Within ωB97X-D3(BJ), the gas-phase protolysis TaCl5 + HI → TaCl4I + HCl is found to have a reaction entropy at 298 K and 1 bar of 6.5 J/(mol K) and a zero-point contribution to the reaction enthalpy of 1.9 kJ/mol.
Within DD-PBE0 on HSE06 geometries, Ti on Hf's site next to a vacancy of O in monoclinic HfO2 in P21/c (charge -2, spin 1, on the O site with 4 Hf at a mean 2.20 Å, about C1 symmetry, nucleus: Ti with 6 O at 2.13 to 2.29 Å, part of the defect and with the most spin) (remark: transition-metal guests' couplings missed their lab check; much of the isotropic part may be the PAW potential's error; the orbital term is left out, and may be large) is found to have an isotropic ⁴⁷Ti hyperfine coupling a of 30.4 MHz.